First-principles data

At the HSE06 hybrid DFT level, CaSc₂Te₄ (P2/m) shows a phonon thermal conductivity along a at 300 K from the BTE with HSE06 force constants of 4.12 W/m-K, a lattice thermal conductivity κb at 300 K from HSE06 BTE calculations of 4.83 W/m-K, a κL,c (300 K, BTE, HSE06) of 2.53 W/m-K, a Λ50 at 300 K (phonon BTE, HSE06) of 24.2 nm, a mean lattice contribution to the thermal conductivity at 300 K with all elements monoisotopic (Boltzmann equation, HSE06) of 3.77 W/m-K and a Γ_4ph/Γ_total of heat-carrying modes (300 K, BTE, HSE06) of 7.1 %.
According to AMSET without the carriers' screening of phonons (r2SCAN's bands fitted to HSE06's, without spin-orbit coupling), Zn₂Al₂S₅ (C2) (temperature: 300, bands: hse06, carriers: electrons, doping: 19) has a μn at 300 K from AMSET of 108 cm²/(V s), an AMSET-calculated n-type mobility at 300 K along the axis with the second-highest mobility of 100 cm²/(V s), a Fröhlich scattering fraction for electrons in the impurity-free crystal at 300 K of 96 %, a 1/τ_POP (electrons, pure crystal, 300 K) of 44.0 per ps, an AMSET-calculated mobility at 300 K for an electron concentration of 10¹⁹ cm⁻³ of 58 cm²/(V s) and an n-type electrical conductivity from AMSET at a carrier density of 10¹⁹ cm⁻³ and T = 300 K of 92 S/cm.
According to r2SCAN meta-GGA, Li2MgTiO4 (I-4m2) has an electronic part of the relative permittivity at the r²SCAN level of 4.45.
At the r2SCAN meta-GGA level, Y₃SnSe₂ (C2/c) shows an average volume per atom of 26.2 Å^3/atom.
According to r2SCAN meta-GGA, AcAg4Tl (F-43m) has a crystal density of 10.68 g/cm3, an E_hull (compound itself excluded from the hull) of -3 meV atom⁻¹, a cohesive energy (E_coh) of 3.07 eV/atom and a DOS at EF of 0.12 per eV per atom.
According to r2SCAN meta-GGA, beta-Cd(OH)₂ has an optical permittivity ε_opt of 3.24.
According to r2SCAN meta-GGA, langasite-type La₃Zn₃Ge₂SbO₁₄ (112̄1) has a surface energy σ of 1.03 J/m².
According to r2SCAN meta-GGA, Sr3Si4 (Immm) has an average volume per atom of 25.4 Å^3/atom.
According to r2SCAN meta-GGA, NaInS₂ (101̄4) (R3̄m) has an ionisation energy of 5.62 eV.
According to r2SCAN+rVV10, Cd₂Sb₂AsI (201) (C2/c) has a surface energy σ of 0.51 J/m².
At the phonons alone in PBEsol, with the spins held in order, at 300 K level, MnFe₅Co₆ (Immm) shows a phonon-limited electron mean free path at 300 K of 52.5 nm and a phonon-limited electrical resistivity at 300 K of 3.42 micro-ohm cm.
According to r2SCAN meta-GGA, TbTe (Fm3̄m) has a crystal density of 8.12 g/cm3, an E_hull (compound itself excluded from the hull) of 34 meV atom⁻¹ and a DOS at EF of 0.54 per eV per atom.
According to r2SCAN+rVV10, Nb₂SiTe₄ (010) (P1̄) has an ionisation energy of 4.59 eV.
At the r2SCAN meta-GGA level, Zr₂CO (R3̄m) shows a shear modulus of elasticity of 121 GPa and a modulus of elasticity in tension of 304 GPa.
According to r2SCAN meta-GGA, Mn₂Pd₄InSb (R3̄m) has a maximum on-site magnetic moment of 4.22 Bohr magnetons, a magnetization of 0.79 T, a magnitude of the spin polarization at the Fermi level of 18 % and an energy change from FM to the most stable non-FM ordering of 25 meV per magnetic atom.
According to r2SCAN meta-GGA, MgHf₃N₄ (Pm3̄m) has a minimum principal-axis plasma energy ħω_p,min of 6.70 eV, a plasma frequency anisotropy ωp,mid/ωp,max along the principal axes of 1, a solar-weighted absorptance of a planar surface of 31 %, a light transmittance τv of a layer of thickness 10 nm under daylight illumination of 69 %, a localized surface plasmon resonance quality factor −ε1/ε2 at 633 nm of 0.93 and a 633 nm reflectivity of 52 %.